{"compound": "Pd at the coincidence interface of Ru(0001) with N-terminated TiN(111)", "system": "one solute atom per 1.01 nm², matched at 16:13 surface cells, rotated by 13.9°, TiN strained by 0.3% and 0.3%", "method": "GGA-PBEsol", "remark": "not checked against measurements; an idealized interface, with no sites tried inside the TiN", "ΔE_seg for the most stable segregation site, bulk Ru substitutional reference (negative = attractive) [eV]": -0.21}
{"compound": "Ag at the Ru/Ti coincidence interface (Ru(0001) ∥ Ti(0001))", "system": "area per solute 1.01 nm², surface cell ratio 16:13, relative rotation 13.9°, residual Ti strain 2.2% / 2.2%", "method": "RPBE", "remark": "not checked against measurements; an idealized interface, with no sites tried inside the Ti; a lower structure may exist", "ΔE_seg for the most stable segregation site, bulk Ru substitutional reference (negative = attractive) [eV]": -0.75}
{"compound": "hcp Ru (11-21)[1-100] symmetric tilt grain boundary containing Hf", "system": "solute coverage of one atom per 0.84 nm²", "method": "RPBE", "remark": "the same calculation in r2SCAN missed its lab check", "ΔE_seg for the most stable segregation site, bulk Ru substitutional reference (negative = attractive) [eV]": -0.46}
{"compound": "Zn at the Ru(0001)/N-terminated wurtzite AlN(000-1) coincidence interface", "system": "areal solute density 1/0.76 nm⁻², commensurate 4:3 surface cells, θ = 30°, ε(AlN) = 0.5%, 0.5%", "method": "GGA-PBEsol", "remark": "not checked against measurements; an idealized interface, with no sites tried inside the AlN", "ΔE_seg for the most stable segregation site, bulk Ru substitutional reference (negative = attractive) [eV]": -0.85}
{"compound": "sulfur segregated at the Ru(0001)∥Si-terminated 3C-SiC(111) coincidence interface", "system": "substitutional on Ru (1.2 Å from the interface plane, one solute per 0.76 nm²), 4:3 commensurate cells, misorientation 30°, SiC strains 1.4% and 1.4%", "method": "r²SCAN", "remark": "not checked against measurements; an idealized interface, with no sites tried inside the SiC", "dopant or impurity segregation energy, bulk Ru substitutional site as zero (negative if trapped) [eV]": -1.25}
{"compound": "interfacial Ga at coincident Ru(0001)/low-quartz SiO2(0001) (O-terminated)", "system": "areal solute density 1/0.82 nm⁻², commensurate 13:4 surface cells, θ = 13.9°, ε(SiO2) = -0.9%, -0.9%", "method": "RPBE", "remark": "not checked against measurements; an idealized interface, with no sites tried inside the SiO2", "ΔE_seg for the most stable segregation site, bulk Ru substitutional reference (negative = attractive) [eV]": -0.70}